Calculated properties

Within ωB97M-V/C-PCM//B3LYP-D4, F⁻-mediated splitting of Ga(OH)2(H2O)-OGa(OH)2(H2O) (Ga2O3 model cluster) at its Ga–O bond under aqueous conditions (3 additional explicit waters, etchant concentration 1 mol/L, via initial coordination of the entering group to the metal) (remark: this method missed its lab check; includes the metal's uptake of water; the metal may hold too few waters; forms with a further bridge, which can be much lower, were left out) is found to have a ΔG of the reactant complex vs. separated reactants (25 °C) of -17.3 kJ mol⁻¹, a Gibbs free energy of the first transition state (Ga-F bond formation) relative to the separated reactants at 25 °C of 7.6 kJ mol⁻¹, an intermediate free energy referenced to the free reactants (bond not yet broken, entering group other than water bonded to the metal, 25 °C) of -40.1 kJ mol⁻¹, a Gibbs energy at 25 °C of the second transition state, where the gallium–oxygen bond breaks, referenced to infinitely separated reactants of -18.5 kJ mol⁻¹ and a ΔG(separated reactants → product complex) at 25 °C of -25.1 kJ mol⁻¹.